Within PBEsol, rock-salt YS (space group Fm-3m) is found to have a density of states within about 0.2 eV of the Fermi level of 0.435 states/eV per atom and a mean Fermi velocity of 9.033 10⁵ m/s.